When the V3Se4 (11-20) surface (P63/m) is calculated with DFT-PBEsol, the vacuum work function is 4.7 eV.
As measured, Fe2O3 (R-3c) has a work function of 5.4 eV (average for clean surface). We ran DFT (r2SCAN) on the (010) surface of Fe2O3 (Cmcm) and found that its vacuum work function is 6.3 eV.
We ran DFT (r2SCAN) on W4O3TeF16 (P1) and found that its cell volume per atom is 18 A^3/atom.
We ran hybrid DFT (HSE06) on AlGaFeSe4 (P3m1) and found that its calculated band gap is 1.4 eV.
When Sn8Ga11Mg8As27 (I-4) is calculated with DFT (r2SCAN), the net magnetization is 0.0 μB/atom.
We ran r²SCAN, against HSE06's band edges on As(Se) in AgLuSe2 (Pnma) and found that its defect donor level below the conduction band edge is 2.31 eV, its defect acceptor level above the valence band edge is 0.70 eV, its distance of the deepest charge transition level from the closer band edge is 0.70 eV, its defect PL peak position is 1.59 eV and its classical capture barrier is 2.02 eV.
We ran r²SCAN+rVV10 on the Bi8GdGe7SbTe19 (010) surface (Cm) and found that its E_surf is 0.5 J/m^2.
When the GeIrO4 (010) surface (Cmmm) (slab: large) is calculated with DFT (r2SCAN), the E_ads(O) from r2SCAN is 2.64 eV, the OOH adsorption energy using the regularized-restored SCAN (r²SCAN) functional is 3.30 eV and the r²SCAN adsorption energy difference ΔE_O − ΔE_OOH is -0.66 eV.
We ran DFT (r2SCAN) on Tc2Sc (Fd-3m) and found that its average vacancy-set energy is 2.59 eV.
We ran r²SCAN+D4 on La3GeTe2 (P-3m1) and found that its net magnetization is 0.0 μB/atom.
We ran a search for surface states (r²SCAN) on Ga4CaO7 (C2/c) (remark: may differ on a face or cut of like energy) and found that its calculated band gap narrowing due to unoccupied surface states is 0.00 eV, its calculated in-gap extent of occupied surface states above the bulk VBM is 0.46 eV and its calculated portion of the bandgap spanned by surface states is 0.46 eV.
We ran DFT (r2SCAN) on Bi4Mn7Hf4 (P-3m1) and found that its cell volume per atom is 21 A^3/atom.
When the MgCaSe2 (10-14) surface (R-3m) is calculated with DFT (r2SCAN), the E_vac − E_VBM is 5.2 eV.
We ran r²SCAN+D4 on TiSbTe4 (Cm) and found that its ΔEf is -0.4 eV/atom.
When WNbGaO6 (Cc) is calculated with r²SCAN+U, the compression modulus is 90 GPa.
We ran DFT (r2SCAN) on the TlHfO5As (210) surface (Pna21) and found that its E_vac − E_VBM is 6.2 eV.
We ran r²SCAN+rVV10 on Cu2CdSn3S8 (P4332) (no spin) and found that its density ρ is 4.93 g/cc and its cohesive energy of the solid is 3.73 eV/atom.
When TiMo2In (P4/nmm) is calculated with DFT (r2SCAN), the density ρ is 8.24 g/cc, the formation energy ΔEcp relative to the most competing phases is 115 meV atom⁻¹, the cohesive energy of the solid is 4.66 eV/atom and the total density of states (TDOS) at EF is 0.64 per eV per atom.
When the Al3Ga5GeO14 (20-1) surface (Cm) is calculated with DFT (r2SCAN), the E_surf is 1.3 J/m^2.
When the (110) surface of orthorhombic NaTaO3 (Pnma) is calculated with DFT (r2SCAN), the E_surf is 1.1 J/m^2.
When Mn16O48ICl15 (Pm) is calculated with HSE06+D3, the net magnetization is 0.0 μB/atom.
When Th3Ga3CsTe3 (P-31m) is calculated with DFT (r2SCAN), the cell volume per atom is 34 A^3/atom.
We ran DFT (r2SCAN) on AlRuFeTa (F-43m) and found that its cell volume per atom is 14 A^3/atom.
We ran DFT (r2SCAN) on Ca2NiCu2 (Immm) and found that its shear modulus is 25 GPa and its Young modulus is 66 GPa.
We ran r²SCAN+rVV10 on PbRb2Br4 (Pbca) and found that its net magnetization is 0.0 μB/atom.
We ran derived from HSE06, and from a hydrogen-like model (on r²SCAN's band mass), and from the study of a defect (r²SCAN, against HSE06's band edges) on H(i) in spinel In2MgO4 (Fd-3m) and found that its ΔEf(H⁺) for EF at the donor level of hydrogen is 1.96 eV.
When the (107) surface of Pd3Pb3Bi4 (I4/m) is calculated with r²SCAN+rVV10, the vacuum work function is 4.2 eV.
When Zr3C2As2 (P-3m1) is calculated with DFT (r2SCAN), the density ρ is 6.51 g/cc, the cohesive energy of the solid is 6.24 eV/atom and the total density of states (TDOS) at EF is 0.40 per eV per atom.
When the Ag2Y5Sb (001) surface (I4/mcm) is calculated with r²SCAN+rVV10, the E_surf is 1.1 J/m^2.
When Cd2In2Se5 (R3m) is calculated with r²SCAN+rVV10, the shear modulus is 15 GPa and the Young modulus is 42 GPa.
We ran DFT (r2SCAN) on the Pd3Hf (10-10) surface (P63/mmc) and found that its vacuum work function is 4.8 eV.
When the Ta3CsO6 (0001) surface (R-3) is calculated with r²SCAN+rVV10, the E_surf is 0.4 J/m^2.